Ca4Ti4O11 (Pm) was studied in DFT (r2SCAN), where its elastic shear modulus equals 88 GPa and its elastic modulus equals 223 GPa.
Mg3Ag2 (#139) was studied in DFT (r2SCAN), where its elastic shear modulus equals 31 GPa and its elastic modulus equals 79 GPa.
Zr3BiTe (#129) was studied in r2SCAN+rVV10, where its elastic shear modulus equals 34 GPa and its elastic modulus equals 82 GPa.
Cu2HfGa (#225) was studied in r2SCAN+rVV10, where its elastic shear modulus equals 47 GPa and its elastic modulus equals 129 GPa.
Within DFT (r2SCAN), Ca2Rh12Ge7 (#174) is found to have an elastic shear modulus of 66 GPa and an elastic modulus of 175 GPa.
LiTlMgSe3 (#8) was studied in r2SCAN+rVV10, where its elastic shear modulus equals 14 GPa and its elastic modulus equals 37 GPa.
Within r2SCAN+rVV10, Ga2S3 (#166) is found to have an elastic shear modulus of 27 GPa and an elastic modulus of 68 GPa.
FeF3 (Fd-3m) was studied in r2SCAN+U, where its elastic shear modulus equals 38 GPa and its elastic modulus equals 95 GPa.